{"compound": "Sc3SiN", "space_group": "P4/mbm", "method": "PBEsol", "elastic constant C33 [GPa]": 218.1, "elastic constant C44 [GPa]": 76.92, "Poisson's ratio (Hill average)": 0.243, "longitudinal speed of sound in a polycrystal [km/s]": 7.894, "transverse speed of sound in a polycrystal [km/s]": 4.600, "elastic Debye temperature [K]": 604.5}
{"compound": "Cd2ZnS2Te", "space_group": "P3m1, trigonal", "system": "(11-20)-oriented surface, 4.1 Å film", "method": "r2SCAN+D3(BJ)", "electron affinity [eV]": 3.40}
{"compound": "YScO3 (yttrium scandate)", "space_group": "R3, rhombohedral", "expt.": "YScO3 (phase not stated): band gap 5.8 eV (film, co-sputtered on Ge)", "method": "HSE06", "computed widest gap near the Fermi level [eV]": 6.084, "computed gap between filled and empty levels [eV]": 6.084}
{"compound": "CeAu4Zn2", "space_group": "I4/mmm", "system": "(100) surface, 3.5 Å film", "method": "r2SCAN+SOC", "net magnetic moment [μB per atom]": 0.18}
{"compound": "In2GaAlN4", "space_group": "P-42m", "system": "neutral Ga vacancy, 32-atom cell, from the pure elements", "method": "PBEsol", "formation energy [eV]": 7.44}
{"compound": "Ga6AlAs5Sb2", "space_group": "P1, triclinic", "system": "Se-for-Sb substitution (Se(Sb)) (next to 3 Al and 1 Ga), 1 in 6", "method": "r²SCAN", "remark": "doubtful", "substitution energy [eV]": -0.72}
{"compound": "TaTi3Ru4", "space_group": "Im-3m", "method": "SevenNet-0 (machine-learned potential)", "shear modulus (Hill average) [GPa]": 45.36, "Young's modulus (Hill average) [GPa]": 127.5, "highest zone-centre vibration of the computed cell [cm⁻¹]": 184.1, "energy of mixing from TiRu and TaRu in the Pm-3m structure [meV/atom]": -10.56, "Poisson's ratio (Hill average)": 0.406, "longitudinal speed of sound in a polycrystal [km/s]": 5.331}
{"compound": "LiNbO3-type ZnGeO3", "space_group": "R3c", "system": "Rh substituting for Ge, 1 in 8", "method": "r²SCAN", "net spin moment of the cell [μB]": 1, "largest spin moment on one atom [μB]": 0.544}
{"compound": "Ni3Zn3Ga", "space_group": "R-3m, rhombohedral", "system": "Si-for-Ga substitution (Si(Ga)), 1 in 4", "method": "PET-OMat-S (machine-learned potential)", "substitution energy [eV]": -0.10}
{"compound": "SnGe6", "space_group": "R-3m, rhombohedral", "system": "neutral vacancy on the Ge sublattice (V(Ge)) (site 3 of 6), 42-atom cell", "method": "r²SCAN", "density of states within about 0.4 eV of the Fermi level [states/eV per atom]": 0.156}
{"compound": "beta-Ti3Au", "space_group": "Pm-3n, cubic", "system": "Pd-for-Ti substitution (Pd(Ti)), 1 in 24", "method": "mBEEF", "density of states within about 0.4 eV of the Fermi level [states/eV per atom]": 0.956}
{"compound": "NaLiReI6", "space_group": "P312, trigonal", "method": "HSE06", "remark": "not the ground state", "computed band gap [eV]": 2.25}
{"compound": "Hf2Pt9Zn", "space_group": "P4/mmm, tetragonal", "system": "Ti-for-Hf substitution (Ti(Hf)), 1 in 8", "method": "r²SCAN", "substitution energy [eV]": 0.86}
{"compound": "Ir7Rh3", "space_group": "C2/m, monoclinic", "method": "r²SCAN", "volume [Å³ per atom]": 14.0}
{"compound": "YZrCu2Ga2", "space_group": "P-6m2, hexagonal", "system": "(11-20)-oriented surface, 4.2 Å film", "method": "optB88-vdW", "remark": "doubtful: it includes the strain energy of another functional's geometry", "surface energy [J/m²]": 1.73}
{"compound": "Sb4STe5", "space_group": "Pm", "system": "Br substituting for Te (site 2 of 5), 1 in 20", "method": "MGGAC", "computed widest gap near the Fermi level [eV]": 0.660, "computed gap between filled and empty levels [eV]": 0.000}
{"compound": "Sr2FeAuO6", "space_group": "R-3, rhombohedral", "system": "La-for-Sr substitution (La(Sr)), 1 in 6", "method": "PBEsol", "remark": "not the ground state; doubtful: the cell isn't fully relaxed", "density of states within about 0.4 eV of the Fermi level [states/eV per atom]": 0.275, "spin polarisation near the Fermi level [%]": -17.21, "net spin moment of the cell [μB]": 10.54, "largest spin moment on one atom [μB]": 2.637}
{"compound": "kagome-staircase nickel orthovanadate", "system": "Bi-for-Ni substitution (Bi(Ni)) (site 1 of 2), 1 in 6", "method": "rMS-RPBEl", "remark": "doubtful: it includes the strain energy of another functional's geometry", "substitution energy [eV]": 1.50}
{"compound": "RbSbS2", "space_group": "P-1, triclinic", "method": "MACE-MPA-0 (machine-learned potential)", "remark": "without LO-TO splitting", "highest zone-center phonon frequency [cm⁻¹]": 327}
{"compound": "TaNb2W5", "space_group": "I4/mmm", "method": "HSE12", "density of states within about 0.4 eV of the Fermi level [states/eV per atom]": 0.446}
{"compound": "YNi4Zn8", "space_group": "C2/m, monoclinic", "system": "neutral antisite Zn on the Ni sublattice (Zn(Ni)), 26-atom cell, from the pure elements", "method": "HSE06", "remark": "doubtful: it includes the strain energy of another functional's geometry", "formation energy [eV]": 0.29}
{"compound": "WPt5Zn4", "space_group": "P4/mmm, tetragonal", "system": "(1 0 1)-oriented surface, 11.0 Å film", "method": "HSE03", "density of states within about 0.2 eV of the Fermi level [states/eV per atom]": 0.348}
{"compound": "Hf3ZrPt4Al2Bi2", "space_group": "C2", "method": "PBEsol", "mean electron effective mass [electron masses]": 0.64}
{"compound": "Ti6In2N", "space_group": "Fm-3m, cubic", "system": "(1 1 1)-oriented surface, 19.1 Å film", "method": "HSE06", "density of states within about 0.2 eV of the Fermi level [states/eV per atom]": 0.619}
{"compound": "Pd4Pt4Si3Ge", "space_group": "I4mm, tetragonal", "method": "r²SCAN", "density of states within about 0.4 eV of the Fermi level [states/eV per atom]": 0.208, "highest zone-centre vibration of the computed cell [cm⁻¹]": 440.7, "energy of mixing from PdPtGe and PdPtSi in the P4/nmm structure [meV/atom]": 2.095}
{"compound": "Ti2GaN", "space_group": "R3m, rhombohedral", "system": "(11-20)-oriented surface, 5.9 Å film", "method": "HISS", "density of states within about 0.2 eV of the Fermi level [states/eV per atom]": 0.395}
{"compound": "Rb2Hg2SnI4", "space_group": "I4/mmm, tetragonal", "system": "(1 0 1)-oriented surface, 18.8 Å film", "method": "r²SCAN", "electron affinity [eV]": 4.06}
{"compound": "CaPb2SnTe3S", "space_group": "Pm, monoclinic", "method": "r²SCAN", "density [g/cm³]": 6.357, "mean distance to the nearest neighbour [Å]": 3.012, "lattice constant a [Å]": 7.816, "lattice constant b [Å]": 4.445, "lattice constant c [Å]": 7.841, "β of the conventional cell [°]": 108.7}
{"compound": "Ta4Ru3Al", "space_group": "P4/mmm, tetragonal", "system": "(1 1 0)-oriented surface, 8.5 Å film", "method": "r2SCAN+D3(BJ)-ATM", "surface energy [J/m²]": 2.38}
{"compound": "HfNiGa", "space_group": "P-62m, hexagonal", "system": "Zn-for-Ga substitution (Zn(Ga)), 1 in 9", "method": "optB88-vdW", "density of states within about 0.4 eV of the Fermi level [states/eV per atom]": 0.445}
{"compound": "La2Ni4P3", "space_group": "I-4m2, tetragonal", "method": "HSE06", "remark": "doubtful: it includes the strain energy of another functional's geometry", "formation energy [eV per atom]": -1.07}
{"compound": "Au2Zn2In", "space_group": "P4/mbm, tetragonal", "system": "(1 0 0)-oriented surface, 7.8 Å film", "method": "PBEsol", "surface energy [J/m²]": 0.84}